Calculated properties

Au5 Pd6 Sn1 (#71) | r2SCAN meta-GGA | formation energy -0.24 eV/atom
CaZnSb2 (I4/mmm) | r²SCAN+rVV10 | states at the Fermi level per eV per atom of its element (Ca 3d) 0.14 | states at the Fermi level per eV per atom of its element (Zn 3d) 0.002 | states at the Fermi level per eV per atom of its element (Sb 5s) 0.011 | states at the Fermi level per eV per atom of its element (Sb 5p) 0.16
K2AgAuO4 (Amm2) | r²SCAN shifted to the HSE06 gap | refractive index at long wavelengths 1.96 | electronic permittivity 3.85 | refractive index at 589 nm 2.06 | birefringence at long wavelengths 0.596 | birefringence at 589 nm 0.706 | onset of direct absorption at 1 per μm 3.02 eV
Ca2 Na4 P4 Si1 (#9) | r2SCAN meta-GGA | volume 22.7 Å³/atom
Al5 Nb2 Zr1 (#139) | r2SCAN meta-GGA | electrons per atom (filled shells, Zr 4d) 3.5 | band centre from the Fermi level (filled shells, Zr 4d) -2.44 eV | electrons per atom (filled shells, Nb 4d) 4.4 | band centre from the Fermi level (filled shells, Nb 4d) -2.38 eV | electrons per atom (filled shells, Al 3p) 2.1 | band centre from the Fermi level (filled shells, Al 3p) -3.59 eV
F5 K2 Sc1 (#12) | r2SCAN meta-GGA | electrons per atom (filled shells, K 3p) 6.0 | band centre from the valence band top (filled shells, K 3p) -9.21 eV | electrons per atom (filled shells, Sc 3d) 1.1 | band centre from the valence band top (filled shells, Sc 3d) -1.67 eV | electrons per atom (filled shells, F 2p) 5.7 | band centre from the valence band top (filled shells, F 2p) -0.91 eV
F3 Na3 O3 W1 (#146) | r2SCAN meta-GGA | electron mass (in the ab plane) 2.4 m_e | electron mass (along c) 6.9 m_e
Bi1 H3 O12 S3 (#173) | r2SCAN meta-GGA | computed least direct gap 5.16 eV | computed band gap with spin-orbit coupling 3.93 eV
AgBi2O3F (P21/m) | r²SCAN+rVV10 | electrons per atom (filled shells, Ag 4d) 9.8 | band centre from the valence band top (filled shells, Ag 4d) -2.62 eV | electrons per atom (filled shells, Bi 6s) 1.7 | band centre from the valence band top (filled shells, Bi 6s) -8.73 eV | electrons per atom (filled shells, Bi 6p) 1.3 | band centre from the valence band top (filled shells, Bi 6p) -4.22 eV
Cu2 F8 Ti1 (#12) | r2SCAN meta-GGA | elastic constant (C46) 3.4 GPa
C1 Fe2 Ge2 La2 (#12) | r2SCAN meta-GGA | elastic constant (C44) 61.2 GPa | elastic constant (C55) 38.9 GPa | elastic constant (C66) 52.2 GPa | elastic constant (C15) -2.3 GPa | elastic constant (C25) 2.8 GPa | elastic constant (C35) -27.7 GPa
FeF3 (Pm-3m) | r²SCAN+U | formation energy -2.63 eV/atom; vs experiment: FeF3 (R-3c): formation enthalpy = -1041.8 kJ/mol (powder, 298.15 K, gas equilibrium measurements)
Ge2 Ir1 La1 Rh1 (#119), 193Ir Mössbauer effect | r2SCAN meta-GGA | isomer shift against Ir metal (Ir) -0.47 mm/s
SrCaAl2 (Cmcm) | r2SCAN meta-GGA | states at the Fermi level per eV per atom of its element (Sr 4d) 0.55 | states at the Fermi level per eV per atom of its element (Ca 3d) 0.30 | states at the Fermi level per eV per atom of its element (Al 3p) 0.21
Ca1 I6 Pu1 (#148) | HSE06 hybrid DFT | computed least direct gap 1.21 eV
Ge1 Li1 Mn1 O4 (#74) | r²SCAN+U | electron density of states mass 3.5 m_e | effective density of conduction states at 300 K 1.7e+20 per cm³ | distance to the next conduction band of its spin 1.66 eV | hole mass 2.1 m_e | hole density of states mass 3.6 m_e | effective density of valence states at 300 K 1.7e+20 per cm³